Calculated properties

compound & symmetry & functional & remark & alloy formation enthalpy from the Cm parent compounds W2Ru3Ni and W2Ru3Pt [meV per atom] \\
\hline
W4Ru6NiPt & P1 & optB88-vdW & doubtful: it includes the strain energy of another functional's geometry & -1.662 \\